crystal, symmetry, case, functional, remark, result, expt.
K2Ba2SbBi, P4mm, -, SCAN+rVV10, -, electron effective mass 0.25 m_0, -
TiZrSnS6, R-3, R-3 order with 100% unlike pairs, PBE0, doubtful: it includes the strain energy of another functional's geometry, relative energy E_rel (reference: R3 ordering) -0.074 meV per atom, -
MoCo3NiSi7, Pmm2, -, DFT-r2SCAN, -, atomic volume 13.0 Å³/atom, -
ZnSe, -, "+1.2% shear, axes [110] and [001]", DFT-HSE06, -, theoretical smallest direct gap 2.310 eV; energy relative to the unstrained structure 0.414 meV per atom; shear stress component 0.474 GPa, unstrained ZnSe (F-43m): band gap = 2.58 eV (298 K)
Hg2Mn6S7Se, P3m1, -, DFT-PBEsol, not the ground state, net spin moment 1.86 Bohr magnetons per atom, -
NiPtBi3, P21/m, "ε_[001] = -1.5%, uniaxial", DFT-r2SCAN, -, cell length a 7.574 Å; cell parameter along the b axis 4.142 Å; unit-cell parameter c 7.522 Å; density ρ 12.47 g/cm³; mean nearest-neighbour (NN) spacing 2.734 Å; shortest Ni–neighbor distance in the first coordination shell 2.597 Å, -
rock-salt YN, Fm-3m, "ε_[001] = +0.75%, uniaxial", DFT-PBEsol, doubtful: the gap is so narrow that the bands may be crossed or inverted, theoretical energy gap 0.06 eV, unstrained YN (Fm-3m): band gap = 1.5 eV
Hf2MoCd, P4/mmm, using the Hf2MoIn cell parameters, DFT-r2SCAN, -, Debye temperature from elastic constants 250.3 K, -
La2Pt5Si2, P4/mmm, -, DFT-PBEsol, -, density ρ 13.32 g/cm³; mean nearest-neighbour (NN) spacing 2.630 Å; cell length a 4.285 Å; unit-cell parameter c 8.890 Å; average first-shell bond length around the La site 3.133 Å, -
Mg3Cd2Zn3O8, Cm, P = 12 GPa, DFT-r2SCAN, -, directionally averaged hole effective mass (harmonic mean) 1.125 m_0, -
Ru3Co4Ni, Pm, -, DFT-PBEsol, -, atomic volume 11.5 Å³/atom, -
InAl5AsSb5, P3m1, -, MACE-MPA-0 (machine-learned potential), -, bulk modulus B0 51 GPa, -
Hf2MoCo6Al3, P4/mmm, "biaxial ε∥ = +3.6%, (001) plane", DFT-PBEsol, -, theoretical energy gap 0.00 eV, -
Mn16PbGe, C2/m, -, DFT-r2SCAN, -, density of states N(E) averaged over approximately EF ± 0.4 eV 1.081 states/eV per atom, -
La2Fe4RhB4, Fmmm, -, MACE-MPA-0 (machine-learned potential), -, formation energy -0.37 eV per atom, -
Cs4InCuAs2, C2/m, -, PET-OMAD-S (machine-learned potential), -, bulk modulus B0 17 GPa, -